Calculated properties

SiH2I2* → SiHI2* + H* step on Ni/Si-terminated NiSi(111) carrying 1.3 preadsorbed N,N'-diisopropylacetamidinate (iPr-amd) ligands per nm², 1.54 nm² cell, iPr-amd: N,N'-diisopropylacetamidinate by harmonic transition-state theory on r²SCAN+rVV10//rev-vdW-DF2 (remark: the same calculation in rev-vdW-DF2 missed its lab check on clean surfaces' barriers; any barrier to entering the layer is left out) → log10 of the reaction probability per collision from the gas (300 °C, if the layer doesn't block it) 0.0
RhCl(CO)2* → Rh(CO)2* + Cl* on Rh(211) already carrying 7.5 × 10¹⁴ CH3/cm², cell cross-section 1.07 nm^2 by harmonic transition-state theory on RPBE//rev-vdW-DF2 (remark: the barrier may be too high, as the path starts above the reactants' lowest state; the saddle has no imaginary mode on a rigid slab; may be too fast, as any rise to the separated fragments isn't counted) → log10 of the reaction probability per collision from the gas (300 °C, if the layer doesn't block it) -18.0